DFT results

Crystal & Symmetry & System & Method & Remark & Result \\
\hline
SnSi$_3$ (tin silicide) & P3m1, trigonal & (11-20) facet, 4.1 Å film, hydrogen-capped & HSE03 & - & electron affinity χ 2.62 eV \\
MnP-type IrSi & Pnma, orthorhombic & (001) facet, 9.4 Å film & PET-OMat-S (machine-learned potential) & - & surface energy per unit area 1.94 J/m² \\
intermetallic CaZn$_3$Cu$_2$ & P6/mmm, hexagonal & - & DFT (r2SCAN) & doubtful & E$_{mix}$ (ref. CaZn$_5$ and CaCu$_5$, both P6/mmm) -31.63 meV atom⁻¹ \\
Si$_5$GeN$_8$ & Cc, monoclinic & - & DFT (PBEsol) & - & formation energy per atom -1.09 eV atom⁻¹ \\
LaCuOTe & P4/nmm, tetragonal & (100) facet, 6.3 Å film & DFT (PBE) & - & ionisation energy 3.05 eV \\
La & - & (10-10) film, about 10 Å thick & DFT-LDA & - & density of electronic states g(E) within roughly 0.2 eV on either side of the Fermi level 1.653 states/eV per atom \\
intermetallic Pd$_5$PtGa$_2$ & I4/mmm, tetragonal & - & DFT (PBE) & - & volume 15.1 Å³/atom \\
AuIn2Sn2 & C2/m & (001) surface, 19.1 Å film & revPBE & doubtful: it includes the strain energy of another functional's geometry & surface energy per unit area 0.27 J/m² \\
In$_4$P$_2$AsSb & P-42m, tetragonal & Te$_{\mathrm{Sb}}$, 1 in 4 & DFT (r2SCAN) & - & ΔE$_{sub}$ 0.16 eV \\
HfZrCN & P4/mmm, tetragonal & - & optB86b-vdW & - & density of electronic states g(E) within roughly 0.4 eV on either side of the Fermi level 0.229 states/eV per atom \\
Sn3C5 & P-43m & - & DFT-LDA & - & computed bandgap 0.00 eV \\
Ni$_2$Si (nickel silicide) & Fm-3m, cubic & neutral V$_{\mathrm{Si}}$, 24-atom cell & DFT (PBE) & - & density of electronic states g(E) within roughly 0.4 eV on either side of the Fermi level 0.439 states/eV per atom \\